Computed values

Compound; Space group; Theory; Shear modulus of elasticity [GPa]; Young's modulus [GPa]
FeCo3; Pm-3m; r2SCAN; 68; 183